Calculated properties

CsLuSeTe [No. 160]
functional: GGA-PBEsol
mean atomic volume: 33.4 Å^3/atom